Q: What does PBEsol ΔSCF on HSE06 geometries give for an Al atom (bonded to 1 H at 1.63 Å and 3 O at 1.71 to 1.74 Å; bonded to the added H; 2.3 Å into the amorphous Al2O3 from the interface) at an O vacancy with added 2 H (charge 0; 2.2 Å into the amorphous Al2O3 from the interface) in a stack of amorphous Al2O3 film on amorphous SiO2 (remark: atoms' shifts narrowly missed their lab check; one small model of the interface; the frozen core made Al's shifts 12% off in test molecules)?
A: The core-level Al 2p binding-energy shift (relative to the same atom without the defect) is 0.10 eV, the initial-state part of the Al 2p shift (relative to the same atom without the defect) is 0.31 eV and the final-state (screening) part of the Al 2p shift (relative to the same atom without the defect) is -0.21 eV.

Q: What does binary-encounter-Bethe (BEB) theory on G0W0 levels//ωB97X-D3(BJ) give for gaseous IrCp(PH3) (name: (cyclopentadienyl)(phosphine)iridium) (remark: not checked against measurements)?
A: The total electron-impact ionization cross section at 8 eV is 0.624 Å², the total electron-impact ionization cross section at 10 eV is 2.31 Å², the total electron-impact ionization cross section at 12 eV is 4.31 Å², the total electron-impact ionization cross section at 15 eV is 7.65 Å², the total electron-impact ionization cross section at 20 eV is 13.3 Å² and the total electron-impact ionization cross section at 30 eV is 20.7 Å².

Task: estimate the RPBE on rescaled rev-vdW-DF2 geometries result for interstitial fluorine beneath the stepped Ir(211) surface (least strongly bound atom of the F adlayer (9.6 nm⁻², 7 per cell), lowest-energy site at a depth of 2.15 to 4.3 Å, other adatoms remaining on the surface) (remark: the same calculation in rev-vdW-DF2 missed its lab check on pure metals).
Answer: energy relative to F on the surface 5.95 eV

Q: What does r2SCAN meta-GGA give for one impact of a neutral 25 eV He atom on HfO2(-111) (monoclinic, fluorinated, 18.3 F/nm²) (incident along the surface normal, aim point 0.1 Å from the topmost Hf, trajectory 0.54 Å from F (1.8 Å above the top) and 0.10 Å from a top Hf, T = 0 K, at peak force on the projectile) (remark: not checked against measurements; one trajectory, not a mean)?
A: The potential energy (relative to the slab at rest and the projectile far away) is 14.40 eV.

Task: estimate the LAK on r2SCAN geometries result for an In atom (with a share of the trapped electrons; neighbours O at 2.21, 2.24 and 2.31 Å; nearest metal Zn at 2.84 Å; 2.73 Å from the defect) at interstitial H (charge -1; as a hydroxyl; nearest metals Zn at 2.3 Å, Zn at 2.4 Å, Zn at 2.4 Å, In at 2.7 Å and Zn at 2.8 Å) in amorphous indium-zinc oxide (1:3 In:Zn) (remark: such values missed their lab check, which had only other elements; a learned potential made the glass; it may ionize in a larger cell; metals trap two of the electrons, and in HSE06 such forms are almost never as stable as charge +1; includes a lasting rearrangement of the glass).
Answer: quadrupole coupling C_Q of ¹¹⁵In 318 MHz and field-gradient asymmetry η 0.48

Q: What does r2SCAN on r2SCAN+rVV10 geometries give for the reaction Ga-O + NH3 → Ga-NH2 + H-O of one molecule with one Ga-O bond in InGaZnO4 glass (lowest of all such bonds tested) (remark: barely checked against measurements; a learned potential made the glass; probably about 0.2 eV too low, to judge by coupled cluster on molecules; the search is unsure in glasses with a metal)?
A: The transition-state energy (relative to the free gas and the empty glass) is 0.52 eV.

Q: What does HSE06 hybrid DFT give for an aluminum–yttrium defect pair (Al_Zr–Y_Zr) in baddeleyite (zirconia) (charge -1, spin 1/2, about C1 symmetry, nucleus: Y with 7 O at 2.16 to 2.57 Å, part of the defect, 2.57 Å from the atom with the most spin) (remark: this charge is never the stable one)?
A: The net spin on the atom (in its Voronoi cell) is 0.008 electrons, the net s spin on the atom (in its PAW sphere) is 0.001 electrons, the net p spin on the atom (in its PAW sphere) is 0.008 electrons, the net d spin on the atom (in its PAW sphere) is 0.003 electrons and the net f spin on the atom (in its PAW sphere) is 0.001 electrons.

Q: What does RPBE//r2SCAN+rVV10 give for the etch step (*O)SiF3 + HF(g) + NH3(g) → *OH + NH3(g) + SiF4(g) (HF breaking the last Si-O back bond, with NH3 as the proton's relay; once the site has reacted with 2 HF) on amorphous SiO2 with 4.1 OH per nm² (at a site where one Si atom starts bonded to F at 1.57, F at 1.57, F at 1.57, O at 1.59 Å, 1.45 nm² cell) (remark: not checked against measurements; a proton is already shared or passed in the adsorbed state; a structure isn't fully relaxed; one patch of a glass that a learned potential made; one site of one small amorphous model; the surface is metastable, as it has a lower form)?
A: The co-adsorption energy of both molecules before reaction (negative if bound) is -1.11 eV.

Task: estimate the PBEsol (partly with r2SCAN force constants) + T-matrix result for oxygen vacancies in cassiterite (tin dioxide) (charge state +2) (remark: not checked against measurements; the defect's scattering is probably a little low; a charged defect's resonance can depend on the cell's size; a lower structure may have been missed; this charge state may not be the stable one).
Answer: lowest resonant phonon-scattering frequency (sharp or broad, from the scattering phase shifts) 3.2 THz

Task: estimate the LC-ωPBE-D3(BJ)/SMD//B3LYP-D4 result for the reaction of NH2OH with GeH4 in water to give GeH3(ONH2) and H2 (undissociated solutes at 1 mol L⁻¹ in pure water, no explicit solvent molecules) (remark: checked against only a few measurements).
Answer: Gibbs energy of reaction at 25 °C 14.1 kJ/mol

Task: estimate the LAK on r2SCAN geometries result for an O atom (bonded to 1 In and 2 Ga; 3.89 Å from the defect) at interstitial H (charge +1; as a hydroxyl; nearest metals Ga at 2.4 Å, Ga at 2.6 Å, Ga at 2.7 Å, In at 2.8 Å and In at 2.9 Å) in amorphous In-Ga oxide (In:Ga = 1:5) (remark: such values missed their lab check; a learned potential made the glass).
Answer: quadrupole coupling C_Q of ¹⁷O 5.60 MHz

Task: estimate the ωB97M-V/SMD//B3LYP-D4 result for the aqueous cleavage of the Ti-N bond of Ti(OOH)(OH)2-NHTi(OH)3 (a cluster model of titanium nitride in peroxide) by OH⁻ (1 M etchant, +3 explicit H2O, hydrolytic cleavage) (remark: this method missed its lab check; includes the metal's uptake of water; the metal may hold too few waters; forms with a further bridge, which can be much lower, were left out).
Answer: Gibbs energy of the reactant complex relative to the separated reactants (25 °C) -50.5 kJ/mol

Q: What does ωB97M-V/SMD//B3LYP-D4 give for the first transition state in the aqueous cleavage of the Si-O bond of Si(CH2CH2CF3)(OH)2-OSiH3 (a cluster model of a low-k film or a silane's monolayer) by acid hydrolysis with H3O⁺ (3 further explicit waters, etchant at 1 mol/L, associative path; at this point: Si-O forms and 2 H transfers)?
A: The Si-O Wiberg bond order (bond to the leaving group) is 0.46, the intrinsic atomic orbital charge on the central Si is 1.79 e, the intrinsic atomic orbital charge on the leaving O is -0.87 e and the Si-O Wiberg bond order (forming bond) is 0.35.

Q: What does r2SCAN ΔSCF give for a Zn atom (neighbours O at 1.97, 1.98 and 2.06 Å; H at 1.62 Å; nearest metal Ga at 3.02 Å; 1.62 Å from the defect) at interstitial H (charge -1; as H on metal; nearest metals Zn at 1.6 Å, Zn at 1.7 Å, Ga at 3.2 Å, Ga at 3.2 Å and Ga at 3.5 Å) in amorphous Ga-Zn oxide (Ga:Zn = 1:1) (remark: not checked against measurements; a learned potential made the glass; usually not the lowest form at this charge; includes a lasting rearrangement of the glass; without the cell's charged background, about 0.2 eV higher per unit of positive charge)?
A: The core-level Zn 2p binding-energy shift (relative to its element's mean in the defect-free film) is 0.11 eV.

Q: What does r2SCAN with HSE06 band edges + a polaron self-interaction correction give for a lithium dopant on an aluminum site (Li_Al) in rhombohedral lanthanum aluminate (remark: a charge may not be stable; such peaks were too low in GaN)?
A: The emission peak if radiative (electron capture at charge -1) is 3.28 eV.

Task: estimate the PBEsol (partly with r2SCAN force constants) + T-matrix result for tantalum at an interstitial site (Ta_i) in silicon (charge state +2, 3 unpaired electrons) (remark: not checked against measurements; leaves out scattering by the defect's spin or reorientation).
Answer: lowest resonant phonon-scattering frequency (sharp or broad, from the scattering phase shifts) 6.2 THz

Task: estimate the rev-vdW-DF2 result for the reaction Ti(CH3)(NH2)Cp2* + H* → Ti(NH2)Cp2* + CH4* on N/Ti-terminated TiN(100) (remark: this method puts whole depositions too far uphill).
Answer: reaction energy (each species adsorbed separately) -1.60 eV

Q: What does r2SCAN meta-GGA give for a boron–vacancy defect pair (B_Ga–Vac_Ga) in gallium nitride (charge -2, C1 symmetry, local vibrational mode: the 2nd highest of 5 found about its light atoms, in a phonon gap) (remark: its lab check passed, but had no case like this; the defect has a further local mode, which wasn't calculated)?
A: The harmonic wavenumber is 480 cm-1 and the harmonic wavenumber (¹⁰B in place of ¹¹B at the defect's B) is 483 cm-1.

Task: estimate the RPBE//r2SCAN+rVV10 result for the etch step *PH + HCl(g) → Cl (on 2 In) + *PH-H (HCl splitting its H-Cl bond) on InP(100)-(2×2), ending in P dimers with one H each (1.39 nm² cell) (remark: not checked against measurements).
Answer: activation barrier (from the adsorbed state) 0.65 eV, transition-state energy (relative to the separated reactants) 0.61 eV and reverse barrier 1.35 eV

Q: What does optB88-vdW//rev-vdW-DF2 give for SiCl3N(C(CH3)(NCH(CH3)2))(CH(CH3)2) adsorbed on Ni/Si-terminated NiSi(010) (axes b < a < c) (remark: the same calculation in rev-vdW-DF2 missed its lab check on binding energies; a lower, chelated state may have been missed)?
A: The harmonic free energy of adsorption at 10 Pa (200 °C) is 0.12 eV, the harmonic free energy of adsorption at 10 Pa (300 °C) is 0.44 eV and the harmonic free energy of adsorption at 10 Pa (400 °C) is 0.77 eV.

Task: estimate the ωB97M-V/C-PCM//B3LYP-D4 result for Si–Si bond cleavage in the SiGe cluster model SiF3-Si(SiH3)2GeH3 by HF2⁻ in aqueous solution (microsolvated by 3 extra waters, 1 mol/L etchant, associative route) (remark: this method missed its lab check; no saddle was found, so a constrained structure stands in for it).
Answer: Gibbs energy of the first transition state relative to the separated reactants (Si-F forms, 25 °C) 29.2 kJ/mol

Q: What does RPBE give for an ordered alloy with Ru on 1 of 16 W sites in W [Im-3m] (neutral W15Ru cell of symmetry Pm-3m, in tension along [100], other stresses relaxed) (remark: not checked against measurements; earlier instabilities weren't tested)?
A: The ideal tensile strength (first peak of the true stress) is 23.8 GPa, the engineering tensile strain at the peak stress is 12.5 % and the change in the ideal tensile strength from the pure host's is -13.0 %.

Q: What does r2SCAN meta-GGA give for vacancy-compensated Ga-doped ZrO2 (monoclinic, P21/c) with 12.5% Ga on cation sites and 3.12% vacancies on O sites (in-plane lattice fixed to the polar phase's (111) plane at 0% biaxial strain, most stable orientation of this phase, one Zr28Ga4O62 special quasirandom structure) (remark: not checked against measurements; the monoclinic phase is strongly distorted)?
A: The shortest edge of the pseudocubic cell is 5.091 Å, the middle edge of the pseudocubic cell is 5.174 Å and the longest edge of the pseudocubic cell is 5.429 Å.

Q: What does PBE0-D3(BJ)//ωB97X-D3(BJ) give for gas-phase abstraction from SnCl4 by SiCl3 to form SnCl3 and SiCl4 (remark: the same calculation in ωB97M-V missed its lab check on activation energies)?
A: The activation enthalpy at 298 K (from separated reactants, doublet path) is -4.4 kJ/mol.

Q: What does rev-vdW-DF2//r2SCAN+rVV10 give for the ligand transfer F* + SiCl(CH3)3 → Cl* + SiF(CH3)3, which hands Cl to a top Al atom (originally bonded to 6 F) on α-AlF3(01-12) at its sixfold site (1.92 nm² cell) (remark: not checked against measurements)?
A: The adsorption energy before reaction (negative if bound) is -0.98 eV, the reaction energy (from the separated reactants to the adsorbed products, before desorption) is -0.52 eV and the reaction energy (from the separated reactants to the separated products, in the surface's lowest form found) is -0.01 eV.

Q: What does DFT-LDA give for AlN:Ga,Lu (8.33 and 8.33 cat%, respectively), layered hexagonal structure with the layers fixed flat (fully relaxed Al40Ga4Lu4N48 supercell, one special quasi-random structure) (remark: not checked against measurements)?
A: The lattice constant a is 3.331 Å and the lattice constant c is 4.202 Å.

Q: What does HSE06 hybrid DFT give for Ga on Hf's site next to Ti on Hf's site in HfZrO4 [Pc] (polar orthorhombic phase, Hf and Zr in alternate (001) planes, charge 0, spin 1/2, about C1 symmetry, nucleus: O with 1 Ti at 1.85 Å and 1 Zr at 2.18 Å, with the most spin) (remark: a lower, rearranged state exists)?
A: The isotropic ¹⁷O hyperfine coupling a is -50.1 MHz, the axial ¹⁷O hyperfine coupling b (A∥ = a + 2b) is -81.6 MHz, the quadrupole coupling eQVzz/h of ¹⁷O is -7.94 MHz, the field-gradient asymmetry η is 0.46, the net spin on the atom (in its Voronoi cell) is 0.518 electrons and the net s spin on the atom (in its PAW sphere) is 0.010 electrons.

Q: What does r2SCAN meta-GGA give for a gallium–vacancy defect pair (Ga_Si–Vac_C) in 4H-silicon carbide [P6_3mc] (4H polytype, -1 charge state, at the C site with 4 Si neighbors at 1.89 Å and the Si site with 4 C neighbors at 1.89–1.90 Å) (remark: such values missed their lab check; the frozen core may make Si's shifts 10 to 20% too large)?
A: The initial-state Si 2p binding-energy shift from the perfect crystal (one atom 2.2 Å from the defect's centre) is -0.66 eV, the initial-state Si 2p binding-energy shift from the perfect crystal (one atom 2.3 Å from the defect's centre) is -0.10 eV, the initial-state Si 2p binding-energy shift from the perfect crystal (one atom 2.4 Å from the defect's centre) is -0.27 eV, the initial-state Si 2p binding-energy shift from the perfect crystal (one atom 2.9 Å from the defect's centre) is -0.53 eV, the initial-state Si 2p binding-energy shift from the perfect crystal (one atom 3.2 Å from the defect's centre, the lower in value of 2 sorts there) is -0.53 eV and the initial-state Si 2p binding-energy shift from the perfect crystal (one atom 3.2 Å from the defect's centre, the higher in value of 2 sorts there) is -0.46 eV.

Task: estimate the r2SCAN+rVV10 result for the MoF6/AlN(10-10) adsorption system with a bare substrate (coverage 1.08 per nm², reacted: split into MoF4 (on Al and N) and 2 × F (on Al), 2 Mo-F bonds opened) (remark: not checked against measurements; other products may be lower).
Answer: reactive adsorption energy from the gas (negative if exothermic) -7.34 eV

Q: What does binary-encounter-Bethe (BEB) theory on Hartree-Fock orbitals with an ωB97M-V threshold give for gaseous MoCl5(hmds) (name: (bis(trimethylsilyl)amido)pentachloromolybdenum) (remark: not checked against measurements)?
A: The total electron-impact ionization cross section at 70 eV is 43.5 Å², the total electron-impact ionization cross section at 100 eV is 42.1 Å², the total electron-impact ionization cross section at 200 eV is 33.0 Å², the total electron-impact ionization cross section at 500 eV is 19.2 Å² and the total electron-impact ionization cross section at 1000 eV is 11.5 Å².

Task: estimate the optB88-vdW on rev-vdW-DF2 geometries result for an ordered monolayer of the phosphonic acid C10H6F17O3P (R-PO(OH)2 → RPO3H* + H*, R = 1H,1H,2H,2H-perfluorodecyl, H* on a surface anion) on bare tetragonal SrTiO3(001), TiO2-ended (3.3 molecules per nm², 1 per cell) (remark: not checked against measurements).
Answer: reaction energy per molecule (from the uncoated surface and the gas, negative if favourable) -4.34 eV

Q: What does PBEsol with spin-orbit coupling give for a sheet of NbOI2-type NbOClBr, Cl side up and Br side down (relaxed from a polar initial structure) (remark: not checked against measurements)?
A: The valence band maximum relative to the vacuum above (at 0.50 of the way from X to S) is -6.005 eV and the conduction band minimum relative to the vacuum above (at Y) is -5.228 eV.